Relaxed structures from a DFT study of the aqueous cleavage of the Si-O bond of Si(OSiH3)(OH)2-OH (a cluster model of SiO2) by H2F3⁻; 3 further explicit waters

They can include metastable forms and fragments. Learned potentials proposed many of the starting structures.

The reactants' complex (3 F, 14 H, 7 O and 2 Si atoms, charge -1, singlet), relaxed in B3LYP-D4 in a continuum of water:
26
pbc="F F F"
O -0.139 -1.863 -0.838
Si -0.959 -1.137 0.377
O -2.404 -0.541 -0.102
O -1.259 -2.279 1.485
Si -1.184 -2.761 3.057
O -0.089 0.102 1.008
F 1.399 3.517 -0.878
F -1.792 1.204 -2.118
F 0.017 -0.014 -2.809
O 2.527 0.066 0.663
O 2.349 1.087 -1.849
O -0.654 2.56 -0.084
H 0.016 -1.303 -1.632
H -2.372 0.117 -0.831
H -2.529 -2.645 3.668
H -0.741 -4.173 3.092
H -0.222 -1.913 3.802
H 0.912 0.047 0.94
H -0.882 0.609 -2.503
H 0.511 3.113 -0.528
H 2.905 -0.827 0.644
H 2.54 0.379 -0.281
H 2.093 1.997 -1.596
H 1.532 0.701 -2.231
H -0.437 1.734 0.417
H -1.138 2.222 -0.874

The products' complex (3 F, 14 H, 7 O and 2 Si atoms, charge -1, singlet), relaxed in B3LYP-D4 in a continuum of water:
26
pbc="F F F"
O 1.688 0.329 0.011
Si 1.786 -1.157 -0.628
O 1.229 -2.338 0.315
O 1.097 -1.134 -2.09
Si 0.597 -0.331 -3.438
O -2.207 -0.732 -0.527
F 3.339 -1.528 -0.871
F 1.829 0.587 2.477
F -0.939 -1.924 1.537
O -1.776 2.019 1.912
O -0.647 1.66 -0.539
O -0.456 0.013 2.959
H 1.794 0.447 1.023
H 0.355 -2.204 0.806
H -0.871 -0.467 -3.564
H 1.259 -0.939 -4.615
H 0.965 1.101 -3.341
H 0.25 1.28 -0.381
H -1.768 -1.182 0.23
H 0.569 0.269 2.774
H -2.725 1.836 1.832
H -1.424 1.983 0.987
H -1.721 0.112 -0.62
H -0.538 2.342 -1.218
H -0.676 -0.822 2.376
H -1.01 0.778 2.595

The products' complex (3 F, 14 H, 7 O and 2 Si atoms, charge -1, singlet), relaxed in B3LYP-D4 in a continuum of water:
26
pbc="F F F"
O -0.312 -1.971 -0.594
Si 0.569 -1.841 0.756
O -0.34 -1.829 2.086
O 1.57 -0.558 0.679
Si 3.032 -0.027 0.096
O -2.115 0.13 2.125
F 1.501 -3.147 0.902
F -0.564 3.032 -0.631
F -1.547 1.469 -2.002
O -2.781 -0.423 -0.507
O 0.123 -0.468 -2.689
O 0.034 1.83 1.728
H -0.072 -1.428 -1.41
H -1.055 -1.123 2.165
H 4.095 -0.982 0.488
H 3.279 1.302 0.693
H 2.965 0.078 -1.38
H -2.468 0.013 1.209
H -0.153 2.291 0.88
H -1.023 2.311 -1.273
H -2.092 -1.114 -0.552
H -2.405 0.306 -1.053
H -0.455 0.31 -2.481
H 1.023 -0.111 -2.749
H -1.442 0.847 2.035
H 0.633 1.104 1.48

An intermediate (3 F, 14 H, 7 O and 2 Si atoms, charge -1, singlet), relaxed in B3LYP-D4 in a continuum of water:
26
pbc="F F F"
O -1.393 1.795 2.327
Si -0.725 0.622 1.336
O -1.713 -0.598 0.696
O -0.273 -0.358 2.68
Si 1.115 -0.718 3.449
O 0.88 0.755 0.823
F -1.205 1.59 -0.084
F 1.895 0.977 -2.804
F -1.592 -0.737 -3.464
O -0.436 1.531 -2.642
O 1.735 -1.175 -1.043
O -0.825 -1.839 -1.522
H -1.781 2.534 1.837
H -1.759 -1.353 1.303
H 1.868 0.498 3.861
H 0.781 -1.487 4.677
H 2.02 -1.557 2.618
H 1.522 -0.627 -0.256
H 1.012 1.401 0.114
H -0.922 0.76 -3.023
H -0.711 1.564 -1.694
H 0.892 1.229 -2.728
H 0.155 -1.664 -1.42
H 1.93 -0.505 -1.73
H -1.243 -1.261 -2.576
H -1.228 -1.378 -0.735

An intermediate (3 F, 14 H, 7 O and 2 Si atoms, charge -1, singlet), relaxed in B3LYP-D4 in a continuum of water:
26
pbc="F F F"
O 0.892 1.85 -1.343
Si 0.775 0.991 0.084
O 1.307 -0.593 0.15
O -0.063 1.6 1.372
Si 0.319 2.383 2.769
O -0.856 0.366 -0.553
F 2.275 1.594 0.653
F -0.986 -1.251 -2.512
F -0.917 -3.441 -1.754
O -2.276 -0.964 1.201
O 0.837 0.331 -3.76
O -0.272 -2.765 0.861
H 1.703 2.376 -1.407
H 2.224 -0.688 0.448
H 0.915 3.712 2.491
H -0.944 2.566 3.523
H 1.263 1.585 3.589
H 0.193 -0.337 -3.441
H -1.444 -0.06 0.15
H -1.618 -1.708 1.212
H -2.258 -0.588 2.095
H -0.947 -2.461 -2.113
H -0.511 -3.14 -0.012
H 0.915 0.93 -2.99
H -0.873 -0.258 -1.347
H 0.346 -2.032 0.636

An intermediate (3 F, 14 H, 7 O and 2 Si atoms, charge -1, singlet), relaxed in B3LYP-D4 in a continuum of water:
26
pbc="F F F"
O -0.381 -1.325 0.922
Si -0.586 0.303 1.294
O 0.068 0.696 -0.432
O 0.731 1.139 1.86
Si 1.359 1.452 3.348
O -2.004 1.061 0.94
F -1.133 -0.07 2.868
F -1.148 -0.076 -2.425
F 2.559 -0.144 -0.906
O -0.006 -2.328 -2.999
O 1.473 -2.234 -0.786
O -2.742 1.84 -1.61
H -2.19 1.145 -2.053
H -0.432 0.337 -1.265
H 0.424 2.256 4.172
H 1.689 0.198 4.069
H 2.605 2.228 3.139
H -2.174 1.41 0.034
H -0.63 -1.923 1.643
H 1.03 0.52 -0.572
H 0.973 -2.339 -1.649
H -0.47 -1.455 -2.855
H 0.768 -2.006 -0.119
H 2.105 -1.147 -0.874
H 0.499 -2.221 -3.82
H -2.386 2.684 -1.925
